Task: estimate the PET-MAD-S 1.6 (machine-learned potential) result for CdHg3Te4 [Amm2] (+5.4% shear strain between [001] and [100]) (remark: without LO-TO splitting).
Answer: ω_max(Γ) 141 cm-1

Q: What does GGA-PBEsol give for HfMoN2 (hafnium molybdenum nitride) [Pmma] (remark: without LO-TO splitting)?
A: The ω_max(Γ) is 676 cm-1.

Experiment gives Ti0.6Mo0.4 (alloy, bcc (β), Im-3m) a Debye temperature of 365 K (calorimetric, low-temperature specific heat).
Task: estimate the HISS result for the Ti-Mo compound Ti3Mo2 [R-3m].
Answer: second-order elastic constant C33 337.9 GPa, second-order elastic constant C44 74.35 GPa, ν (Hill average) 0.323, aggregate compressional wave velocity VP 6.297 km s⁻¹, polycrystalline transverse sound velocity 3.217 km s⁻¹ and ΘD (elastic) 424.8 K

Task: estimate the LDA result for the Co-Al compound CoAl3 [Cmcm] (cell parameters taken from AgAl3).
Answer: density of states N(E) averaged over approximately EF ± 0.2 eV 0.531 states/eV per atom

Q: What does r²SCAN give for the Mo-Pt compound MoPt3 [P4/mmm]?
A: The density of states N(E) averaged over approximately EF ± 0.2 eV is 0.762 states/eV per atom, the average vF is 5.400 10⁵ m/s, the directionally averaged bare plasma frequency is 7.086 eV, the bare in-plane plasma frequency ωp,ab is 7.800 eV, the bare c-axis plasma frequency ωp,c is 5.382 eV and the orientation-averaged ρλ product is 6.478 10⁻¹⁶ Ω m².

Q: What does r2SCAN+SOC give for LaHgSi (lanthanum mercury silicide) [I4_1md]?
A: The volume per atom is 25 A^3/atom.

Q: What does rVV10 give for HfPt2S3Se3 [Cm] (remark: without LO-TO splitting)?
A: The ω_max(Γ) is 318 cm-1.

Task: estimate the GGA-PBEsol result for the Co-Rh compound CoRh7 [Fm-3m] (remark: not the ground state).
Answer: magnetic moment per atom 0.4 Bohr magnetons per atom

Task: estimate the vdW-DF-cx result for BaTe (barium telluride) [Pm-3m] ((001) plane strained biaxially by -0.5%).
Answer: strain energy per atom 0.553 meV/atom and direction-averaged in-plane stress σip (positive for tension) -0.483 GPa

Q: What does r²SCAN give for Ag2ZrP2 [P-3m1]?
A: The density is 6.631 g/cm3, the average nearest-neighbor distance is 2.570 Å, the cell parameter a is 4.003 Å, the unit cell dimension c is 6.656 Å and the average of the 4 shortest interatomic distances from the Ag site is 2.592 Å.

Task: estimate the GGA-PBEsol result for ordered AgAlS0.5Se1.5 [C2] (uniaxial strain ∥ [100]: +2.4%).
Answer: strain energy per atom 1.868 meV/atom and uniaxial stress (tension positive) 1.109 GPa

Q: What does PET-OMAD-S (machine-learned potential) give for BeZn4Te5 (beryllium zinc telluride) [R3m]?
A: The lowest q = 0 optical phonon frequency ν_opt (minus sign if imaginary) is 30.33 cm-1, the mean κ_lat (T = 300 K) is 15.54 W m-1 K-1, the phonon thermal conductivity perpendicular to the c-axis at 300 K is 16.44 W m-1 K-1 and the κl,avg (300 K, no isotope scattering) is 16.17 W m-1 K-1.